Calculated properties

According to RPBE ΔSCF on r2SCAN+rVV10 geometries, a surface Cu atom (bonded to 9 Cu, and to Si of the adsorbate; level with the adsorbate-free surface's top heavy atom; Cu-Cu 2.49 to 2.59 Å, Cu-adsorbate Si 2.36 Å; one of 2 alike) beside reacted Si2H6 (split into 2 × SiH3 (on Cu)) on bare (111)-oriented copper surface (surface coverage 1.14 nm⁻²) (remark: its lab check passed, but had no case like this; other products may be lower) has a Cu 2p3/2 core-electron binding energy (CEBE) from E_F on a scale anchored to one measured line of 932.98 eV and a copper 2p3/2 core-electron binding energy shift (ΔCEBE) from the same level in the substrate of 0.17 eV.